First-principles data

Formula & System & Functional & Upward displacement of the ZnF after 13.54 fs [Å] & Upward displacement of the ZnF after 24.92 fs [Å] & Upward displacement of the ZnF after 40.88 fs [Å] & Upward displacement of the ZnF after 62.09 fs [Å] & Upward displacement of the ZnF after 88.87 fs [Å] & Upward displacement of the ZnF after 124.86 fs [Å] \\
\hline
hexagonal (wurtzite) ZnO(10$\bar{1}$0), starting from the bare surface, with 2 F in place of O at 0.7 per nm² & recoil ejection of ZnF from the surface, collective outward surface-normal recoil of 8.314 eV on ZnF with its co-shared ligands, 2 Zn-O, 1 Zn-F and 1 F-Zn substrate bonds, Zn 1.36 Å below the highest atom, 1.34 nm² cell, 0 K, one trajectory & r²SCAN molecular dynamics & 0.570 & 1.01 & 1.52 & 2.06 & 2.53 & 3.02 \\